Computed values

an O vacancy with added N near the interface of SiO2 on GaN(1-100), 0.7 Å into the amorphous SiO2 from interface 1 by TASK (remark: one site in one model; one charge is only metastable; the defect moves or rebonds away from this site; includes a wider rearrangement of the stack; the same calculation in HSE06 missed its lab check) -> thermodynamic charge transition level ε(+2/+1) referenced to the GaN valence band maximum -0.37 eV, thermodynamic charge transition level ε(+1/0) referenced to the GaN valence band maximum -1.00 eV
V_N–F complex near the HfO₂/GaN(0001) interface, interface 1 (HfO₂ on Ga-polar GaN(0001)), 1.5 Å into the GaN by r2SCAN meta-GGA (remark: one site in one model; a metastable level in HSE06; includes a wider rearrangement of the stack; the same calculation in HSE06 missed its lab check) -> thermodynamic charge transition level ε(+2/+1) referenced to the GaN valence band maximum 2.28 eV
interstitial H in the near-interface region of the Si₃N₄/GaN(11̄00) system, 1.3 Å inside a-Si₃N₄ from interface 2, coordinated by 1 N (q = +1) or 1 Si (q = -1) by HISS (remark: one site in one model; one charge is only metastable; its depth differs with its charge; the same calculation in HSE06 missed its lab check) -> thermodynamic charge transition level ε(+1/-1) referenced to the GaN valence band maximum 4.24 eV
O vacancy close to the GaN(0001)/Al₂SiO₅ interface, at 3.3 Å from interface 2 into amorphous Al₂SiO₅ (GaN (0001̄), N face, against Al₂SiO₅), site bonded to 1 Al plus 1 Si by HISS (remark: one site in one model; a metastable level in HSE06; a nearby site is lower; a lower state of another sort isn't counted; the same calculation in HSE06 missed its lab check) -> thermodynamic charge transition level ε(+1/0) referenced to the GaN valence band maximum 2.35 eV
interstitial O in the near-interface region of the Al₂O₃/GaN(0001) system, 3.2 Å into the GaN from interface 1, the Ga face, (0001), of GaN against Al2O3, bonded to 4 Ga at charge +2, bonded to 2 Ga + 1 N at charge 0 by r2SCAN meta-GGA (remark: one site in one model; a metastable level in HSE06; includes a wider rearrangement of the stack; the defect moves or rebonds away from this site; the same calculation in HSE06 missed its lab check) -> thermodynamic charge transition level ε(+2/+1) referenced to the GaN valence band maximum 0.79 eV, thermodynamic charge transition level ε(+1/0) referenced to the GaN valence band maximum 0.59 eV
a Ga vacancy near the interface of pseudomorphic Al0.5Ga0.5N on GaN(0001), 6.2 Å into the GaN from interface 1, the Ga face, (0001), of GaN against Al0.5Ga0.5N, at a site bonded to 4 N by r2SCAN meta-GGA (remark: one site in one model; a metastable level in HSE06; the defect moves or rebonds away from this site; the same calculation in HSE06 missed its lab check) -> thermodynamic charge transition level ε(+3/+2) referenced to the GaN valence band maximum 0.33 eV